Calculated properties

trigonal V$_3$S$_2$Se$_4$ [P3m1], using the Mo$_3$S$_2$Se$_4$ cell parameters by PBEsol+DMFT => largest local d moment surviving at long times in the paramagnet 0.554 μB, max. instantaneous d moment 1.859 μB, mass enhancement factor 1.575